First-principles data

[r2SCAN+rVV10] polar orthorhombic (Pca21) ZrO2 with Nd on 6.25% of the cation sites and compensating vacancies on 1.56% of the O sites, (111) film at 0% biaxial strain, one quasi-random Zr30Nd2O63 cell: mean Bader charge of Zr = 2.69 e